DFT results

According to HSE06 hybrid DFT, Sn5Si3 (space group P-43m) has a calculated VBM–CBM gap of 0.41 eV.
At the DFT-LDA level, PbSnI6 (space group R3) (-2.4% uniaxial strain along [11-20], other dimensions held) shows a calculated VBM–CBM gap of 0.56 eV.
At the HSE06@PBE level, AlB2N3 (space group P63mc) (+1% biaxial strain in the (0001) plane, other dimensions held) shows a calculated VBM–CBM gap of 5.28 eV.
At the PBE0@PBE level, GaAlSb2 (space group P3m1) (uniaxial strain ∥ [11-20]: +1.5%, transverse dimensions constant) shows a calculated VBM–CBM gap of 1.43 eV.